Simulation summary

compound, space group, system, functional, result
cubic ordered Zr0.5Ti0.5Fe2Zn20, F-43m, -, r²SCAN-L, volume per atom 14.3 A^3/atom
rhombohedral Sr2AsCl(11-20) surface, R-3m, film 11.1 angstroms in thickness, GW (G0W0 from r²SCAN), calculated minimum direct band gap 2.097 eV
BaPd2Sb2, P4/nmm, "(100) surface, 4.7 Å film", HSE06 hybrid DFT, calculated band-gap energy 0.00 eV
TiRu4Al3, I4/mmm, "neutral Al vacancy (site 1 of 2), 32-atom cell", mBEEF, D(E) averaged from about 0.4 eV below to about 0.4 eV above EF 0.779 states/eV per atom
tetragonal manganese aluminum silicide Mn2AlSi(110) surface, P4/mmm, film 6.1 angstroms in thickness, HISS, net magnetization 1.79 μB per atom
Sc10In3Te3, P-62m, -, r2SCAN meta-GGA, D(E) averaged from about 0.4 eV below to about 0.4 eV above EF 0.772 states/eV per atom
tetragonal niobium gallium germanide Nb4GaGe(101) surface, P4/mcc, film 6.0 angstroms in thickness, DFT (PBEsol), work function 4.01 eV
CN, Pnnm, "Cl substituting for N, 1 in 16", DFT-LDA, calculated largest Eg near the Fermi energy 0.742 eV; calculated gap between the highest occupied and lowest unoccupied levels 0.742 eV